{"formula": "amorphous InGaZnO4 with a low mass density of 5.24 g cm⁻³", "case": "O atom (bonded to 1 In, 1 Ga and 1 Zn; 3.88 Å from the defect) at an O vacancy (charge +2; the missing O was bonded to 1 In and 2 Ga; nearest metals Ga at 1.9 Å, Ga at 2.2 Å, In at 2.7 Å, Ga at 3.2 Å and Zn at 3.5 Å)", "xc": "r2SCAN meta-GGA", "remark": "not checked against measurements; a learned potential made the glass; without the cell's charged background, about 0.2 eV higher per unit of positive charge; with the core hole its sign may differ", "initial-state O 1s core-level binding energy shift relative to the O average in the defect-free film [eV]": 0.21, "change in the atom's initial-state O 1s binding energy on introducing the defect [eV]": 0.19}
{"formula": "amorphous In-Ga-Zn-O (In:Ga:Zn = 2:1:2)", "case": "O atom (bonded to 3 In and 1 Ga; 2.63 Å from the defect) at an O vacancy holding two H (charge +2; as one H on metal and a hydroxyl; the missing O was bonded to 2 In and 2 Zn; nearest metals In at 2.2 Å, In at 2.6 Å, Zn at 2.7 Å, Zn at 3.0 Å and In at 3.8 Å)", "xc": "r2SCAN meta-GGA", "remark": "not checked against measurements; a learned potential made the glass; the structure isn't a minimum in HSE06; without the cell's charged background, about 0.2 eV higher per unit of positive charge; with the core hole its sign may differ", "initial-state O 1s core-level binding energy shift relative to the O average in the defect-free film [eV]": 0.08, "change in the atom's initial-state O 1s binding energy on introducing the defect [eV]": 0.01}
{"formula": "amorphous In-Zn oxide (In:Zn = 5:1)", "case": "O atom (bonded to 3 In and 1 Zn; 3.66 Å from the defect) at interstitial H (charge -1; as H on metal; nearest metals Zn at 1.6 Å, In at 1.9 Å, In at 2.9 Å, Zn at 3.1 Å and In at 3.5 Å)", "xc": "r2SCAN meta-GGA", "remark": "not checked against measurements; a learned potential made the glass; usually not the lowest form at this charge; without the cell's charged background, about 0.2 eV higher per unit of positive charge; with the core hole its sign may differ", "initial-state O 1s core-level binding energy shift relative to the O average in the defect-free film [eV]": 0.22, "change in the atom's initial-state O 1s binding energy on introducing the defect [eV]": 0.10}
{"formula": "amorphous In-Ga-Zn-O (In:Ga:Zn = 3:1:2)", "case": "O atom (bonded to 3 In and 1 Ga; 3.35 Å from the defect) at an O vacancy (charge +2; the missing O was bonded to 3 In and 1 Zn; nearest metals In at 2.4 Å, In at 2.4 Å, In at 2.4 Å, Zn at 2.9 Å and In at 3.2 Å)", "xc": "r2SCAN meta-GGA", "remark": "not checked against measurements; a learned potential made the glass; without the cell's charged background, about 0.2 eV higher per unit of positive charge; with the core hole its sign may differ", "initial-state O 1s core-level binding energy shift relative to the O average in the defect-free film [eV]": 0.56, "change in the atom's initial-state O 1s binding energy on introducing the defect [eV]": 0.10}
{"formula": "amorphous In-Ga-Zn-O (In:Ga:Zn = 2:1:1)", "case": "O atom (bonded to 2 In, 1 Ga and 1 Zn; 3.58 Å from the defect) at an O vacancy holding one H (charge -1; as H on metal; the missing O was bonded to 3 In and 1 Zn; nearest metals Zn at 1.9 Å, In at 2.2 Å, In at 2.2 Å, In at 2.8 Å and Zn at 3.5 Å)", "xc": "r2SCAN meta-GGA", "remark": "not checked against measurements; a learned potential made the glass; it may ionize in a larger cell; metals trap two of the electrons, and in HSE06 such forms are almost never as stable as charge +1; without the cell's charged background, about 0.2 eV higher per unit of positive charge; with the core hole its sign may differ", "initial-state O 1s core-level binding energy shift relative to the O average in the defect-free film [eV]": 0.28, "change in the atom's initial-state O 1s binding energy on introducing the defect [eV]": 0.05}
{"formula": "amorphous oxide of In and Ga in the atomic ratio 1:1", "case": "O atom (bonded to 2 In and 1 Ga; 3.80 Å from the defect) at an O vacancy holding two H (charge +2; as one H on metal and a hydroxyl; the missing O was bonded to 1 In and 2 Ga; nearest metals Ga at 1.8 Å, Ga at 1.9 Å, In at 2.4 Å, Ga at 3.4 Å and In at 3.8 Å)", "xc": "r2SCAN meta-GGA", "remark": "not checked against measurements; a learned potential made the glass; without the cell's charged background, about 0.2 eV higher per unit of positive charge; with the core hole its sign may differ", "initial-state O 1s core-level binding energy shift relative to the O average in the defect-free film [eV]": 0.31, "change in the atom's initial-state O 1s binding energy on introducing the defect [eV]": 0.17}
{"formula": "amorphous In-Ga-Zn-O (In:Ga:Zn = 3:1:1)", "case": "O atom (bonded to 1 In, 1 Ga and 1 Zn; 2.98 Å from the defect) at an O vacancy (charge 0; the missing O was bonded to 2 In and 1 Zn; nearest metals In at 2.0 Å, Zn at 2.1 Å, In at 2.6 Å, In at 2.7 Å and Ga at 3.4 Å)", "xc": "r2SCAN meta-GGA", "remark": "not checked against measurements; a learned potential made the glass; it may ionize in a larger cell; with the core hole its sign may differ", "initial-state O 1s core-level binding energy shift relative to the O average in the defect-free film [eV]": -0.07, "change in the atom's initial-state O 1s binding energy on introducing the defect [eV]": 0.13}
{"formula": "amorphous In-Ga-Zn-O (In:Ga:Zn = 2:3:1)", "case": "O atom (bonded to 3 Ga; 2.36 Å from the defect) at an O vacancy (charge 0; the missing O was bonded to 1 In and 3 Ga; nearest metals In at 1.8 Å, Ga at 2.0 Å, Ga at 2.3 Å, Ga at 2.3 Å and Zn at 3.5 Å)", "xc": "r2SCAN meta-GGA", "remark": "not checked against measurements; a learned potential made the glass; with the core hole its sign may differ", "initial-state O 1s core-level binding energy shift relative to the O average in the defect-free film [eV]": 0.74, "change in the atom's initial-state O 1s binding energy on introducing the defect [eV]": 0.53}
{"formula": "amorphous oxide of Ga and Zn in the atomic ratio 1:5", "case": "O atom (bonded to 1 Ga and 3 Zn; 3.20 Å from the defect) at interstitial H (charge -1; as H on metal; nearest metals Zn at 1.6 Å, Zn at 1.8 Å, Zn at 2.6 Å, Ga at 2.9 Å and Zn at 3.2 Å)", "xc": "r2SCAN meta-GGA", "remark": "not checked against measurements; a learned potential made the glass; usually not the lowest form at this charge; without the cell's charged background, about 0.2 eV higher per unit of positive charge; with the core hole its sign may differ", "initial-state O 1s core-level binding energy shift relative to the O average in the defect-free film [eV]": 0.17, "change in the atom's initial-state O 1s binding energy on introducing the defect [eV]": -0.40}
{"formula": "amorphous In-Ga-Zn-O (In:Ga:Zn = 4:2:3)", "case": "O atom (bonded to 4 In; 3.86 Å from the defect) at an O vacancy (charge +2; the missing O was bonded to 1 In, 1 Ga and 2 Zn; nearest metals Zn at 2.1 Å, In at 2.5 Å, Ga at 2.6 Å, Zn at 2.7 Å and Zn at 3.5 Å)", "xc": "r2SCAN meta-GGA", "remark": "not checked against measurements; a learned potential made the glass; includes a lasting rearrangement of the glass; without the cell's charged background, about 0.2 eV higher per unit of positive charge; with the core hole its sign may differ", "initial-state O 1s core-level binding energy shift relative to the O average in the defect-free film [eV]": -0.46, "change in the atom's initial-state O 1s binding energy on introducing the defect [eV]": 0.00}
{"formula": "amorphous In-Ga-Zn oxide (In:Ga:Zn = 1:1:4)", "case": "O atom (bonded to 1 Ga and 3 Zn; 3.41 Å from the defect) at interstitial H (charge +1; as a hydroxyl; nearest metals Zn at 2.3 Å, Ga at 2.4 Å, Ga at 2.7 Å, Zn at 2.8 Å and Zn at 3.2 Å)", "xc": "r2SCAN meta-GGA", "remark": "not checked against measurements; a learned potential made the glass; includes a lasting rearrangement of the glass; without the cell's charged background, about 0.2 eV higher per unit of positive charge; with the core hole its sign may differ", "initial-state O 1s core-level binding energy shift relative to the O average in the defect-free film [eV]": 0.15, "change in the atom's initial-state O 1s binding energy on introducing the defect [eV]": 0.24}
{"formula": "amorphous Ga-Zn oxide (Ga:Zn = 1:1)", "case": "O atom (bonded to 2 Ga and 1 Zn; 3.18 Å from the defect) at an O vacancy holding one H (charge +1; as H on metal; the missing O was bonded to 3 Ga; nearest metals Ga at 1.7 Å, Ga at 2.0 Å, Ga at 2.7 Å, Zn at 3.2 Å and Zn at 3.2 Å)", "xc": "r2SCAN meta-GGA", "remark": "not checked against measurements; a learned potential made the glass; without the cell's charged background, about 0.2 eV higher per unit of positive charge; with the core hole its sign may differ", "initial-state O 1s core-level binding energy shift relative to the O average in the defect-free film [eV]": -0.44, "change in the atom's initial-state O 1s binding energy on introducing the defect [eV]": -0.07}
{"formula": "amorphous In-Ga-Zn oxide (In:Ga:Zn = 1:1:2)", "case": "O atom (bonded to 1 Ga and 3 Zn; 2.87 Å from the defect) at an O vacancy (charge 0; the missing O was bonded to 2 Ga and 1 Zn; nearest metals Ga at 1.4 Å, Ga at 1.4 Å, Zn at 2.1 Å, In at 3.1 Å and Zn at 3.2 Å)", "xc": "r2SCAN meta-GGA", "remark": "not checked against measurements; a learned potential made the glass; with the core hole its sign may differ", "initial-state O 1s core-level binding energy shift relative to the O average in the defect-free film [eV]": 0.47, "change in the atom's initial-state O 1s binding energy on introducing the defect [eV]": 0.55}
{"formula": "amorphous Ga2O3 (a-Ga2O3)", "case": "O atom (bonded to 3 Ga; 2.82 Å from the defect) at interstitial H (charge +1; as a hydroxyl; nearest metals Ga at 2.4 Å, Ga at 2.5 Å, Ga at 2.5 Å, Ga at 2.7 Å and Ga at 2.8 Å)", "xc": "r2SCAN meta-GGA", "remark": "not checked against measurements; a learned potential made the glass; without the cell's charged background, about 0.2 eV higher per unit of positive charge; with the core hole its sign may differ", "initial-state O 1s core-level binding energy shift relative to the O average in the defect-free film [eV]": 0.66, "change in the atom's initial-state O 1s binding energy on introducing the defect [eV]": 0.11}
{"formula": "amorphous In-Ga-Zn-O (In:Ga:Zn = 1:3:2)", "case": "O atom (bonded to 1 In and 2 Ga; 3.89 Å from the defect) at an O vacancy holding one H (charge -1; as H on metal; the missing O was bonded to 1 In, 1 Ga and 1 Zn; nearest metals Zn at 1.8 Å, In at 2.3 Å, Ga at 2.8 Å, Zn at 3.2 Å and Ga at 3.5 Å)", "xc": "r2SCAN meta-GGA", "remark": "not checked against measurements; a learned potential made the glass; metals trap two of the electrons, and in HSE06 such forms are almost never as stable as charge +1; includes a lasting rearrangement of the glass; without the cell's charged background, about 0.2 eV higher per unit of positive charge; with the core hole its sign may differ", "initial-state O 1s core-level binding energy shift relative to the O average in the defect-free film [eV]": -0.34, "change in the atom's initial-state O 1s binding energy on introducing the defect [eV]": -0.15}
{"formula": "amorphous In-Ga-Zn-O (In:Ga:Zn = 2:2:1)", "case": "O atom (bonded to 1 In and 3 Ga; 3.90 Å from the defect) at interstitial H (charge -1; as a hydroxyl; nearest metals Zn at 2.5 Å, In at 2.7 Å, In at 2.8 Å, Ga at 2.9 Å and Zn at 2.9 Å)", "xc": "r2SCAN meta-GGA", "remark": "not checked against measurements; a learned potential made the glass; it may ionize in a larger cell; metals trap two of the electrons, and in HSE06 such forms are almost never as stable as charge +1; includes a lasting rearrangement of the glass; without the cell's charged background, about 0.2 eV higher per unit of positive charge; with the core hole its sign may differ", "initial-state O 1s core-level binding energy shift relative to the O average in the defect-free film [eV]": 0.39, "change in the atom's initial-state O 1s binding energy on introducing the defect [eV]": 0.09}
{"formula": "amorphous In2O3 (a-In2O3)", "case": "O atom (bonded to 3 In; to 4 In without the defect; 1.48 Å from the defect) at an O vacancy (charge +2; the missing O was bonded to 4 In; nearest metals In at 2.2 Å, In at 2.3 Å, In at 2.3 Å, In at 2.7 Å and In at 3.6 Å)", "xc": "r2SCAN meta-GGA", "remark": "not checked against measurements; a learned potential made the glass; includes a lasting rearrangement of the glass; without the cell's charged background, about 0.2 eV higher per unit of positive charge; with the core hole its sign may differ", "initial-state O 1s core-level binding energy shift relative to the O average in the defect-free film [eV]": 0.26, "change in the atom's initial-state O 1s binding energy on introducing the defect [eV]": 0.04}
{"formula": "amorphous In-Ga-Zn-O (In:Ga:Zn = 10:1:1)", "case": "O atom (bonded to 3 In and 1 Zn; 3.39 Å from the defect) at an O vacancy holding one H (charge +1; as H on metal; the missing O was bonded to 3 In; nearest metals In at 1.9 Å, In at 2.2 Å, In at 2.8 Å, In at 3.3 Å and In at 3.6 Å)", "xc": "r2SCAN meta-GGA", "remark": "not checked against measurements; a learned potential made the glass; without the cell's charged background, about 0.2 eV higher per unit of positive charge; with the core hole its sign may differ", "initial-state O 1s core-level binding energy shift relative to the O average in the defect-free film [eV]": -0.16, "change in the atom's initial-state O 1s binding energy on introducing the defect [eV]": -0.08}
{"formula": "amorphous oxide of In and Zn in the atomic ratio 1:1", "case": "O atom (bonded to 2 In and 1 Zn; 2.69 Å from the defect) at interstitial H (charge -1; as H on metal; nearest metals Zn at 1.7 Å, Zn at 1.8 Å, In at 2.2 Å, Zn at 3.3 Å and Zn at 3.3 Å)", "xc": "r2SCAN meta-GGA", "remark": "not checked against measurements; a learned potential made the glass; usually not the lowest form at this charge; includes a lasting rearrangement of the glass; without the cell's charged background, about 0.2 eV higher per unit of positive charge; with the core hole its sign may differ", "initial-state O 1s core-level binding energy shift relative to the O average in the defect-free film [eV]": -0.08, "change in the atom's initial-state O 1s binding energy on introducing the defect [eV]": 0.15}
{"formula": "amorphous oxide of In and Zn in the atomic ratio 2:1", "case": "O atom (bonded to 3 In and 1 Zn; 3.49 Å from the defect) at interstitial H (charge -1; as H on metal; nearest metals Zn at 1.7 Å, In at 1.8 Å, Zn at 3.0 Å, In at 3.2 Å and In at 3.3 Å)", "xc": "r2SCAN meta-GGA", "remark": "not checked against measurements; a learned potential made the glass; usually not the lowest form at this charge; without the cell's charged background, about 0.2 eV higher per unit of positive charge; with the core hole its sign may differ", "initial-state O 1s core-level binding energy shift relative to the O average in the defect-free film [eV]": 0.11, "change in the atom's initial-state O 1s binding energy on introducing the defect [eV]": 0.15}
{"formula": "amorphous In-Ga-Zn-O (In:Ga:Zn = 4:1:1)", "case": "O atom (bonded to 4 In; 3.33 Å from the defect) at an O vacancy (charge 0; the missing O was bonded to 2 In and 1 Ga; nearest metals In at 1.6 Å, In at 1.8 Å, Ga at 2.8 Å, In at 3.2 Å and In at 3.9 Å)", "xc": "r2SCAN meta-GGA", "remark": "not checked against measurements; a learned potential made the glass; includes a lasting rearrangement of the glass; with the core hole its sign may differ", "initial-state O 1s core-level binding energy shift relative to the O average in the defect-free film [eV]": -0.37, "change in the atom's initial-state O 1s binding energy on introducing the defect [eV]": -0.10}
{"formula": "amorphous In-Ga-Zn-O (In:Ga:Zn = 1:4:1)", "case": "O atom (bonded to 2 Ga and 2 Zn; 3.36 Å from the defect) at interstitial H (charge -1; as H on metal; nearest metals In at 1.9 Å, In at 2.0 Å, Zn at 2.8 Å, In at 2.9 Å and Ga at 3.2 Å)", "xc": "r2SCAN meta-GGA", "remark": "not checked against measurements; a learned potential made the glass; usually not the lowest form at this charge; without the cell's charged background, about 0.2 eV higher per unit of positive charge; with the core hole its sign may differ", "initial-state O 1s core-level binding energy shift relative to the O average in the defect-free film [eV]": 0.28, "change in the atom's initial-state O 1s binding energy on introducing the defect [eV]": -0.35}